Computed values

## AgC2S2O6F6 (P-1)
r²SCAN+rVV10 results
slope of Eg versus pressure: -12.7 meV/GPa
computed band-gap deformation potential dE_g/d ln V: 0.21 eV
computed dE_g^dir/d ln V: 0.03 eV
d ln μ/d ln V of the magnetic moment μ: -0.08
bulk modulus (K): 16.8 GPa